Calculated properties

Within DFT (PBE), the NbW (001) surface (P21/m) (t_film = 5.3 Å) is found to have an average DOS within approximately ±0.2 eV of the Fermi level of 1.115 states/eV per atom.
Within vdW-DF-cx, a 2D sheet of GeSb2SeTe3 (R3m) (1 ML) is found to have a ΔHf of -0.09 eV atom⁻¹.
the TaNbP2 (010) surface (Pc) (t_film = 4.7 Å) was studied in PET-OMat-S (machine-learned potential), where its surface energy per unit area equals 2.00 J/m2.
Within HSE06@PBE, Mg2SnO4 (Pbam) is found to have a computed bandgap of 4.58 eV.
Within DFT (PBE), Se(Br) in RbPb2PBr2 (P-6m2) (doped with 25% selenium) (remark: doubtful) is found to have a total spin moment per cell of 0.183 μB and a maximum local spin moment of 0.063 μB.
Neutral Vac(C) in Si3C (P-4m2) (calculated in a cell of 32 atoms) was studied in GFN1-xTB (tight binding), where its average DOS within approximately ±0.4 eV of the Fermi level equals 0.181 states/eV per atom.
A (001)-oriented slab of NiAl (film thickness ~10 Å, plane indexed on the ordered lattice) was studied in DFT (PBE), where its average DOS within approximately ±0.2 eV of the Fermi level equals 0.581 states/eV per atom.
Within DFT-LDA, neutral Ge(Si) (4-fold site) in Si2CGe (R3m) (calculated in a cell of 28 atoms) is found to have an average DOS within approximately ±0.4 eV of the Fermi level of 0.260 states/eV per atom.